Calculated properties

reaction SiH2Cl2(g) + e⁻ → SiH2Cl⁺(g) + Cl⁻(g) + e⁻ by ωB97M-V//ωB97X-D3(BJ) (remark: not checked against measurements) → reaction threshold energy from thermochemistry at 0 K 8.95 eV
electron-induced dipolar dissociation of gaseous CF3CH=CHCF3 into H⁻ and CF3CHCCF3⁺, parent molecule: (E)-1,1,1,4,4,4-hexafluoro-2-butene by CCSD(T)//ωB97X-D3(BJ) (remark: not checked against measurements) → reaction threshold energy from thermochemistry at 0 K 14.05 eV
gas-phase dissociative ionization e⁻ + V(NMe2)2 → V(NMe2) + NMe2⁺ + 2 e⁻ by ωB97M-V//ωB97X-D3(BJ) (remark: not checked against measurements; a ground state's spin is unsure; the ion is taken intact, though it has a lower isomer) → reaction threshold energy from thermochemistry at 0 K 11.98 eV
gas-phase dissociative ionization e⁻ + InMe(NHtBu) → InMe + NHtBu⁺ (rearranged) + 2 e⁻ by ωB97M-V//ωB97X-D3(BJ) (remark: not checked against measurements) → reaction threshold energy from thermochemistry at 0 K 6.28 eV